r2SCAN+rVV10//rev-vdW-DF2 gives the reaction HI* → H* + I* on Ir(111) precovered with 1.9 (MeCp) per nm² (1.61 nm² cell) (remark: the same calculation in rev-vdW-DF2 missed its lab check on clean surfaces' barriers; the saddle is mainly another motion than the bond's breaking) an energy barrier for the surface reaction from the adsorbed initial state of 0.23 eV and a transition-state energy relative to the separately adsorbed products of 2.20 eV.

r2SCAN molecular dynamics predicts that one impact of a neutral 75 eV Ar atom on bare (110) face of Mo (polar angle 0°, aim offset 0.1 Å from the middle of the largest open gap between the top atoms, incoming line 1.56 Å from Mo (top) and 1.72 Å from Mo (top), 0 K substrate) (remark: one trajectory, not a mean) has a final kinetic energy of the scattered Ar atom of 2.27 eV, a retained energy fraction of reflected Ar of 3.0 %, an exit angle of the scattered Ar from the surface normal of 15 deg and an angular deflection of the scattered argon from its initial direction of 165 deg.

ωB97X-D3(BJ) predicts that the gas-phase protolysis GeH2(OH)2 + H2O → GeH(OH)3 + H2 has an entropy change of the reaction at 298 K and 1 bar of -16.8 J/(mol K) and a change in zero-point energy on reaction of -14.9 kJ mol⁻¹.

HSE06-D3(BJ)//r2SCAN+rVV10 gives the reaction O-H* + InEt3 → O-InEt2* + C2H6 (first ligand exchange) on hydroxylated α-Al2O3(0001), with 15.3 bridging OH per nm² (1.37 nm² cell) a theoretical E_gap (thin slab, incl. surface states, before reaction) of 5.65 eV, a slab HOMO energy vs. vacuum before reaction of -6.32 eV, an energy of the slab's lowest unoccupied state relative to the vacuum level before reaction of -0.67 eV, a theoretical transition-state bandgap of the thin slab with surface states included of 4.73 eV, a theoretical thin-slab band gap with surface states for the product surface after any gaseous product has desorbed of 4.51 eV and an E_HOMO − E_vac of the slab after the reaction step with any gaseous product removed of -5.48 eV.

optB86b-vdW predicts that a PtSSe (S-Pt-Se from the bottom) on GaS bilayer in AbbA CaB stacking (stacking listed bottom to top, anions in uppercase, layers strained to a common in-plane lattice constant) (remark: not checked against measurements; sensitive to the choice of valence shells) has a ΔE relative to the AbbA BcA configuration of 4.53 meV per unit cell and an interlayer distance between facing atomic planes of 2.973 Å.

PBE0-D3(BJ)//ωB97X-D3(BJ) predicts that the gas-phase dissociative electron attachment e⁻ + PH2(NiPr2) → PH2⁻ + NiPr2 (remark: not checked against measurements) has a 0 K thermochemical threshold energy of 1.47 eV.

r²SCAN gives wurtzite-phase CdS (P6_3mc) with an Br concentration of 2.8×10²⁰ cm⁻³ (1.39% of the S sites) (ordered doping with neutral centers, lattice parameters constrained to undoped r2SCAN+rVV10 values, excluding spin-orbit coupling) (remark: not checked against measurements) a free-electron-to-donor ratio n/N_D of 1.

r²SCAN gives B at a vacancy trap on the Au sublattice of AuAl2 (space group Fm-3m, #225) (B coordinated by 8 Al, vacancy formation energy included, referenced to α-rhombohedral B and elemental Au) (remark: not checked against measurements) a solution energy without ZPE correction of 2.02 eV.

rev-vdW-DF2 predicts that Fe2(CO)6(Se2) (solid) (P-1 molecular crystal with 2 formula units in the primitive unit cell) has an average length of the Fe–C bonds of 1.763 Å, an average length of the Fe–Se bonds of 2.378 Å, an average bridged Fe–Fe distance of 2.575 Å, a shortest intermolecular Se···O distance of 2.93 Å, a shortest intermolecular O···C distance of 3.09 Å and a shortest intermolecular Se···C distance of 3.53 Å.

r2SCAN+rVV10 gives a boron substitutional on selenium (B_Se) in MgZnSe2 (space group P-4m2, #115) (atomically ordered alloy) (remark: the spin is unsure; this charge state isn't settled) an on-site magnetic moment of B in the -1 charge state, integrated over the PAW sphere of 0.55 μB and an on-site magnetic moment of B in the -2 charge state, integrated over the PAW sphere of 0.29 μB.

PBEsol gives a Ge adatom on Rh(111) a nearest-neighbour distance to Rh at the saddle point for the most facile hop of 2.35 Å, a z_TS − z_top(clean) for the lowest-barrier hop of 1.91 Å, a QTAIM (Bader) charge at the saddle point of the lowest-barrier hop of 0.42 e and an adatom spin moment magnitude (Hirshfeld) at the lowest-barrier hopping saddle point of 0.00 μB.

r²SCAN gives O vacancy with 2 added H atoms near the monoclinic HfO2(001)/amorphous SiO2 interface (0.2 Å from interface 1, on the monoclinic HfO2 side) (remark: one site in one model; the defect moves or rebonds away from this site; the passivant doesn't stay bonded at the defect; not checked against measurements) a binding energy (positive if bound) relative to 2 separate atoms of interstitial H 3.2 Å into the amorphous SiO2 (Fermi level at the VBM of monoclinic HfO2) of -1.21 eV and a binding energy (positive if bound) relative to 2 separate atoms of interstitial H 3.2 Å into the amorphous SiO2 (Fermi level at mid-gap of monoclinic HfO2) of -1.21 eV.